Simulation summary

When the 11 O atoms (those within 4 Å of the defect) at interstitial H (charge -1; as H on metal; nearest metals Ga at 1.5 Å, Ga at 2.5 Å, Ga at 2.6 Å, Zn at 3.2 Å and Ga at 3.4 Å) in underdense amorphous InGaZnO4 of density 5.53 g/cm³ is calculated with r²SCAN (remark: not checked against measurements; a learned potential made the glass; usually not the lowest form at this charge; includes a lasting rearrangement of the glass; without the cell's charged background, about 0.2 eV higher per unit of positive charge), the average O 1s XPS binding-energy shift (initial-state approximation, referenced to the same atoms without the defect) is -0.18 eV.
When the 12 O atoms (those within 4 Å of the defect) at an O vacancy (charge 0; the missing O was bonded to 1 In and 1 Ga; nearest metals Ga at 1.6 Å, In at 1.7 Å, Ga at 2.8 Å, Zn at 3.0 Å and Ga at 3.7 Å) in amorphous oxide with a metal composition of In:Ga:Zn = 1:4:1 is calculated with r²SCAN (remark: not checked against measurements; a learned potential made the glass), the average O 1s XPS binding-energy shift (initial-state approximation, referenced to the same atoms without the defect) is 0.00 eV.
We ran r²SCAN on the 13 non-hydroxyl O atoms (those within 4 Å of the defect) at interstitial H (charge +1; as a hydroxyl; nearest metals Zn at 2.5 Å, In at 2.7 Å, Zn at 2.8 Å, Ga at 3.0 Å and Zn at 3.0 Å) in amorphous oxide with a metal composition of In:Ga:Zn = 1:3:2 (remark: not checked against measurements; a learned potential made the glass; without the cell's charged background, about 0.2 eV higher per unit of positive charge) and found that its average O 1s XPS binding-energy shift (initial-state approximation, referenced to the same atoms without the defect) is 0.15 eV.
We ran r²SCAN on the 13 non-hydroxyl O atoms (those within 4 Å of the defect) at interstitial H (charge +1; as a hydroxyl; nearest metals Ga at 2.4 Å, Ga at 2.7 Å, In at 2.7 Å, Zn at 2.8 Å and Ga at 2.9 Å) in amorphous In-Ga-Zn oxide (In:Ga:Zn = 2:3:1) (remark: not checked against measurements; a learned potential made the glass; without the cell's charged background, about 0.2 eV higher per unit of positive charge) and found that its average O 1s XPS binding-energy shift (initial-state approximation, referenced to the same atoms without the defect) is 0.14 eV.
When the 12 non-hydroxyl O atoms (those within 4 Å of the defect) at interstitial H (charge +1; as a hydroxyl; nearest metals Ga at 2.3 Å, Ga at 2.3 Å, Ga at 2.8 Å, Ga at 2.8 Å and Ga at 3.2 Å) in non-crystalline Ga2O3 is calculated with r²SCAN (remark: not checked against measurements; a learned potential made the glass; without the cell's charged background, about 0.2 eV higher per unit of positive charge), the average O 1s XPS binding-energy shift (initial-state approximation, referenced to the same atoms without the defect) is 0.12 eV.
We ran r²SCAN on the 12 non-hydroxyl O atoms (those within 4 Å of the defect) at interstitial H (charge +1; as a hydroxyl; nearest metals Zn at 2.4 Å, In at 2.4 Å, In at 2.7 Å, In at 2.8 Å and In at 3.0 Å) in amorphous In-Ga-Zn oxide (In:Ga:Zn = 4:2:3) (remark: not checked against measurements; a learned potential made the glass; without the cell's charged background, about 0.2 eV higher per unit of positive charge) and found that its average O 1s XPS binding-energy shift (initial-state approximation, referenced to the same atoms without the defect) is 0.15 eV.
When the 11 non-hydroxyl O atoms (those within 4 Å of the defect) at interstitial H (charge +1; as a hydroxyl; nearest metals Ga at 2.4 Å, In at 2.5 Å, Ga at 2.5 Å, In at 2.6 Å and In at 3.3 Å) in indium gallium oxide (amorphous, 3 In per 1 Ga) is calculated with r²SCAN (remark: not checked against measurements; a learned potential made the glass; without the cell's charged background, about 0.2 eV higher per unit of positive charge), the average O 1s XPS binding-energy shift (initial-state approximation, referenced to the same atoms without the defect) is 0.09 eV.